DFT results

Task: estimate the HSEsol result for a nanosheet of ZrS₂ (lattice parameters set to ZrSe₂ values).
Answer: electron affinity 4.94 eV

Task: estimate the DFT (PBE) result for a sheet of GeSb2Te4 (remark: doubtful).
Answer: electron affinity 3.90 eV

Q: What does DFT (PBE) give for a nanosheet of GeAs₂STe₃ (remark: doubtful)?
A: The electron affinity is 4.60 eV.

Q: What does PBE+D3(BJ) give for a nanosheet of CdBr₂?
A: The electron affinity is 3.80 eV.

Task: estimate the DFT (PBEsol) result for a nanosheet of BiInSe₂Te (under an in-plane biaxial strain of +1%) (remark: doubtful).
Answer: electron affinity 4.91 eV

Task: estimate the DFT (r2SCAN) result for a nanosheet of ordered InSe₀.₇₅S₀.₂₅ (under an in-plane biaxial strain of +2.4%) (remark: doubtful).
Answer: electron affinity 4.57 eV

Task: estimate the DFT (PBE) result for a nanosheet of BiSbSe₂Te (under an in-plane biaxial strain of +1%).
Answer: electron affinity 4.94 eV

Q: What does DFT (PBE) give for a sheet of MnBi2Te4?
A: The electron affinity is 4.05 eV.

Task: estimate the DFT (PBE) result for a sheet of PbBi2Te4.
Answer: electron affinity 4.44 eV

Task: estimate the DFT (PBEsol) result for a nanosheet of InNbN₂Br₂ (remark: doubtful).
Answer: electron affinity 4.71 eV

Task: estimate the LAK result for a nanosheet of BiSbTe₃ (remark: doubtful).
Answer: electron affinity 4.16 eV

Q: What does PBEsol+D3(BJ) give for a nanosheet of SnSe₂ (under an in-plane biaxial strain of +2%)?
A: The electron affinity is 5.46 eV.